Q: What does r2SCAN give for a SrInAsO(101̄0) slab (space group P6₃mc) (half a layer of In₂O₂ termination above SrAs)?
A: The displacement of surface indium atoms away from the middle of the slab is -0.59 Å and the displacement of surface oxygen atoms away from the middle of the slab is -0.62 Å.

Task: estimate the r²SCAN+U result for a NdNiB₅O₁₀(101̄) slab (space group P2₁/c) (O termination above B (out of BO), half a layer of O, O (out of BO) and O) (remark: 4f levels left out).
Answer: energy of occupied surface states above the valence band maximum 1.35 eV and scalar surface stress ½ Tr f (positive if tensile) 1.4 N/m